fcc Au (100) on a rhombohedral NaHoS2 (10-14) substrate, fit 2 was studied in r2SCAN+rVV10, where its smallest cross-interface atomic separation equals 2.57 Å and its interface dipole barrier equals 1.37 eV. cubic BP (111)B on a hexagonal WS2 (0001) substrate was studied in r2SCAN+rVV10, where its smallest cross-interface atomic separation equals 3.34 Å and its interface dipole barrier equals 0.480 eV. Within r2SCAN+rVV10, orthorhombic BaTiO3 (100) on a zinc-blende ZnTe (100) substrate is found to have a smallest cross-interface atomic separation of 3.24 Å. Within r2SCAN+rVV10, rock-salt PaN (111) on a cubic SiC2N4 (111) substrate is found to have a smallest cross-interface atomic separation of 2.36 Å and an interface dipole barrier of -0.436 eV.